## ScSbSTe2, sheet
RPBE results
remark: doubtful
IP: 3.97 eV

## Ga2PAs (P3m1), (11-20) face, film 5.9 angstroms in thickness
LDA+SOC results
IP: 5.64 eV

## Bi2Sb2SeTe5 (C2/m), 2D slab, thickness 1 layer
PBE+D3(BJ) results
IP: 5.06 eV

## alpha-Li3N, (10-10) face, film 15.6 angstroms in thickness
DFT (r2SCAN) results
IP: 2.81 eV